Na4GeNb2TeO12 [C2/m, monoclinic]
functional: DFT (r2SCAN)
calculated density: 4.21 g/cm^3
formation energy ΔE_cp relative to the most competing phases: 98 meV/atom
cohesive energy (E_coh): 4.99 eV/atom

Ca3La2Ni7 intermetallic [R3m, rhombohedral]
functional: r²SCAN+rVV10
calculated density: 5.01 g/cm^3
formation energy ΔE_cp relative to the most competing phases: 37 meV/atom
cohesive energy (E_coh): 4.28 eV/atom
electronic density of states at the Fermi level N(E_F): 0.63 per eV per atom